## Fr2SeBr4Cl2 (space group I4/mmm)
r2SCAN+rVV10 results
electrons per atom (filled shells, Se 4p): 3.1
electrons per atom (filled shells, Br 4p): 5.4
band centre from the valence band top (filled shells, Br 4p): -1.19 eV
electrons per atom (filled shells, Cl 3p): 5.4
band centre from the valence band top (filled shells, Cl 3p): -1.77 eV

## La2Mn3RhP4 (space group P-4m2)
r²SCAN results
electrons per atom (filled shells, La 5d): 2.2
electrons per atom (filled shells, La 4f): 0.2
band centre from the Fermi level (filled shells, La 4f): -2.17 eV
electrons per atom (filled shells, Mn 3d): 5.6
band centre from the Fermi level (filled shells, Mn 3d): -3.38 eV
electrons per atom (filled shells, Rh 4d): 8.4

## magnesium indium oxide (space group Cm)
r²SCAN results
electrons per atom (filled shells, In 5s): 0.6
band centre from the valence band top (filled shells, In 5s): -4.52 eV
electrons per atom (filled shells, In 5p): 0.7
band centre from the valence band top (filled shells, In 5p): -2.79 eV
electrons per atom (filled shells, O 2p): 5.1
band centre from the valence band top (filled shells, O 2p): -1.86 eV

## SrAuZn2In (space group Imm2)
r²SCAN results
electrons per atom (filled shells, In 5p): 3.1
band centre from the Fermi level (filled shells, In 5p): -2.66 eV